Formula; Space group; Functional; Electron effective mass for density of states calculations [m_e]; 300 K effective density of conduction-band states N_C [cm⁻³]; Energy separation between the two lowest conduction bands [eV]; Hole effective mass [m_e]; Hole density-of-states effective mass [m_e]; N_V (300 K) [cm⁻³]
C₁₇H₁₃FO₄S; P-1, No. 2; r2SCAN+rVV10; 5.0; 2.8e+20; 0.17; 7.3; 5.6; 3.3e+20